Calculated properties

HSE06 gives the point defect Rb(Cs) (site 1 of 2) in Cs3 F6 Rh1 (R-3) (1 in 9) a substitution energy E_sub of -0.15 eV.
LDA gives Cd substituting for Zn in Ag2ZnI4 (Pmn21) (1 in 4) (remark: doubtful: it includes the strain energy of another functional's geometry) a substitution energy E_sub of 0.13 eV.